## amorphous SiO2 with a surface OH density of 4.1 nm⁻², band of the antisymmetric deformation of CH3 bonded to N (mixed with the umbrella of CH3 bonded to N; 8 modes per cell) at the reacting site before the step O-H* + O-Hf(C5H5)(NMe2)2* → (O)2Hf(C5H5)(NMe2)* + HNMe2 (earlier: HfCp(NMe2)3 binds at O-H and loses NMe2 as HNMe2), cell covering 1.5 square nanometres
DFT-PBEsol results
remark: not checked against measurements; one small patch, and a learned potential made the glass
integrated IR absorption intensity per cell, polarised along the surface normal: 18 km/mol

## pristine α-Al2O3(0001), surface O atom (bonded to 3 Al, and to Ga of the adsorbate; level with the adsorbate-free surface's top heavy atom) beside intact adsorbed GaMe3, surface coverage 0.73 nm⁻²
r2SCAN+rVV10 results
remark: at best metastable, as a reacted form is lower
minimum bond distance r_min(O–Al): 1.78 angstrom
O-Al bond length (max): 2.05 angstrom
r(O_surf–Ga_ads): 2.00 angstrom

## amorphous In-Ga mixed oxide with a molar In-to-Ga ratio of 1:5, Ga atom (bonded to 4 O; 3.14 Å from the defect) at interstitial H (charge -1; as H on metal; nearest metals Ga at 1.7 Å, In at 2.3 Å, Ga at 2.5 Å, In at 2.8 Å and In at 3.1 Å)
DFT (r2SCAN) results
remark: not checked against measurements; a learned potential made the glass; usually not the lowest form at this charge; without the cell's charged background, about 0.2 eV higher per unit of positive charge; with the core hole its sign may differ
initial-state contribution to the Ga 1s binding energy shift from the average over Ga atoms in the defect-free film: 0.00 eV
initial-state Ga 1s core-level binding energy shift relative to the same atom in the defect-free structure: -0.05 eV

## Cl at the Σ11 (113)[1-10] symmetric tilt grain boundary of fcc Rh, solute coverage of one atom per 0.84 nm²
DFT (r2SCAN) results
remark: not checked against measurements
energy change on moving the solute from a substitutional site in bulk Rh to its most stable site on either fracture surface: -5.31 eV

## OH on Si(100)-(2×1) with each dimer atom capped by a single H, molecular adsorption, coverage 0.85 nm⁻²
HSE06-D3//r2SCAN+rVV10 results
remark: not checked against measurements; a bond of the surface opens
binding energy to the surface (negative if bound): -2.49 eV

## Al5W (P6322), randomly placed W vacancies, 6.2 per 100 lattice sites, or 38% of the W sites
DFT-PBEsol results
smallest nearest-neighbour separation between tungsten atoms: 4.80 angstrom
shortest W–Al distance: 2.69 angstrom
smallest nearest-neighbour separation between aluminum atoms: 2.68 angstrom

## the gas-phase dissociative ionization e⁻ + RhCp(cod) → Rh(cod)⁺ + Cp + 2 e⁻, cod: 1,5-cyclooctadiene
r2SCAN-D4//ωB97X-D3(BJ) results
remark: not checked against measurements
minimum energy thermochemically required for the reaction at 0 K: 9.80 eV

## bare Ge(100), with buckled dimers (p(2×2)), surface Ge atom (bonded to 3 Ge, and to Cl of the adsorbate; 0.5 Å below the adsorbate-free surface's top heavy atom) beside the adsorbed product of the step MoO2Cl2 → MoO2Cl* + Cl*, coverage 0.78 per nm²
HSE06 ΔSCF on r2SCAN+rVV10 geometries results
remark: its lab check passed, but had no case like this; a 3p hole stands in for the 3d one; the product may have lower forms
E_B(Ge 3d5/2) (adsorbate-free surface E_vac = 0, calibrated to one experimental line): 34.35 eV
Ge 3d5/2 core-level shift with respect to the substrate line: 0.53 eV

## a-InGaZnO4 (low density, 5.53 g/cc), In atom (bonded to 6 O; 2.85 Å from the defect) at an O vacancy holding two H (charge 0; as two H on metals; the missing O was bonded to 2 In, 1 Ga and 1 Zn; nearest metals Ga at 1.7 Å, Zn at 2.1 Å, In at 2.5 Å, In at 2.8 Å and Ga at 2.9 Å)
LAK on r2SCAN geometries results
remark: such values missed their lab check, which had only other elements; a learned potential made the glass
quadrupole coupling constant C_Q of ¹¹⁵In: 149 MHz

## TiB2 (P6/mmm), silver atom occupying a titanium lattice site (AgTi), rich limits from the elemental reference phases or the onset of spontaneous vacancy formation, neglecting secondary compound phases
PBEsol on r2SCAN geometries results
remark: not checked against measurements; may not be converged with the cell's size
defect formation energy of dissolved Ag, Ti-rich chemical potentials, bulk Ag reference: 6.82 eV
defect formation energy of dissolved Ag, B-rich chemical potentials, bulk Ag reference: 3.43 eV

## stack of two α-In2Se3-type In2S3 quintuple layers in the AcBbA BcCaB configuration with their tetrahedrally coordinated sides toward the van der Waals gap, bottom-up stacking notation, uppercase anions
r2SCAN+rVV10 results
remark: not checked against measurements; a layer's own planes slip at some shifts, so it may keep its form only by symmetry
VBM with respect to the top-side vacuum level (at 0.25 of the way from Γ to M): -7.390 eV
layer-resolved VBM weight (layer 1, numbered bottom to top): 100 %
layer-resolved VBM weight (layer 2, numbered bottom to top): 0.00 %
vacuum-aligned CBM at the Gamma point (top-side vacuum reference): -6.005 eV
layer 1 character of the conduction-band minimum (bottom layer = 1): 47 %
layer 2 character of the conduction-band minimum (bottom layer = 1): 53 %

## NiCl2(10-14), reaction Ni* + Cl* + CH3OH(g) → Ni(OCH3)* + HCl(g) at a top Ni atom (originally bonded to 5 Cl), 1.44 nm² cell
RPBE//r2SCAN+rVV10 results
remark: not checked against measurements
energy change on ligand uptake: 0.63 eV